DFT results

crystal & symmetry & functional & result \\
\hline
Na3CuGeSi3 & Pmn21, orthorhombic & r2SCAN meta-GGA & ΔEf -0.08 eV/atom \\
chalcopyrite CaGeN2 & - & GGA-PBEsol & bulk modulus B 120 GPa \\
L12 Cu3Al & Pm-3m, cubic & r2SCAN meta-GGA & bulk modulus B 152 GPa \\
Hf10Ta2Be4HgSi8Te4 & C2/m & r2SCAN+rVV10 & Young's modulus of elasticity 104 GPa \\